DFT results

r²SCAN predicts that trigonal Li₁₇Zr₉N₁₈ (P3m1) has a total magnetic moment per atom of 0.00 μB per atom.